compound; space group; method; formation energy from the elements [eV per atom]
Sr2Hg4Nb3O10; Cmmm; r2SCAN+rVV10; -2.41
SrCa2O3; P-3m1; DFT (r2SCAN); -3.11
Li2CdGeO4; Pmn21; hybrid DFT (HSE06); -1.83
SiAs4S8; I-4; r2SCAN+rVV10; -0.27
Fe2O2(SO4); I4/mcm; r2SCAN+U; -1.51
Sr3YO4; I4/mmm; DFT (r2SCAN); -2.94
SrHf3S6; C2/m; r2SCAN+rVV10; -1.95
potassium metazirconate (K2ZrO3); Pnma; HSE06+D3; -2.62
Bi3Ni2TaO9; P21/c; r2SCAN+U; -1.76
Mg3B4O; R3m; DFT (r2SCAN); -0.79
spinel MnSc2S4; -; DFT (r2SCAN); -1.90
SnGe2Si3; P-3m1; DFT (r2SCAN); 0.09
PaCoGe; F-43m; DFT (r2SCAN); -0.52
NaZnSnSb; P61; DFT (r2SCAN); -0.22
O3-NaVS2; R-3m; r2SCAN+rVV10; -1.34
Cs2CdGeTe4; I-42m; r2SCAN+rVV10; -0.76
Lu4SiAsSe2; I-4m2; DFT-PBEsol; -1.46
PtSiS; Pbca; hybrid DFT (HSE06); -0.82
Si8BC8P; P3m1; r2SCAN+rVV10; -0.31
Zr2CoCuSn2; P-4m2; DFT (r2SCAN); -0.53
AgAlGe2As4; I-4; DFT (r2SCAN); -0.13
MgSc2Hf2TiN6; C2/m; DFT (r2SCAN); -1.93
Ca3Mn2W2O12; P1; r2SCAN+U; -2.61
Zr2Ru3SiTe; R3m; DFT (r2SCAN); -0.58
V3B7O13I; F-43c; r2SCAN+U; -2.47
CoPt2; Immm; DFT (r2SCAN); -0.10
Ca3Cu2Zn2Sb4; P-3m1; DFT (r2SCAN); -0.69
BiSc4O5; I-4m2; DFT (r2SCAN); -3.17
KNa2PO4; P-421c; DFT (r2SCAN); -2.35
Hf2FeNiAs2; I-42d; DFT (r2SCAN); -0.73
SrAuIn6; P4/mmm; DFT (r2SCAN); -0.36
K6Ta3Nb3O12(BO3)4; P-62m; DFT (r2SCAN); -2.81